First-principles data

Calculations on Sn(NMe2)4 adsorbed on bare rutile TiO2(110) (associative (non-dissociative) adsorption at 0.87 nm⁻²) with r²SCAN+rVV10 (remark: at best metastable, as a reacted form is lower in r2SCAN+rVV10) yield a shortest bond from adsorbate N to surface Ti of 2.37 Å, a largest change in tin-nitrogen bond length on adsorption of 0.126 Å, a largest change in carbon-nitrogen bond length on adsorption of 0.032 Å and a largest change in carbon-hydrogen bond length on adsorption of -0.011 Å.
With RPBE, we obtain for N2H4(ads) on clean Ti(0001) (associative (non-dissociative) adsorption at 0.84 nm⁻²) (remark: the slab's magnetism is unchecked; at best metastable, as a reacted form is lower in r2SCAN+rVV10) a shortest bond from adsorbate N to surface Ti of 2.34 Å.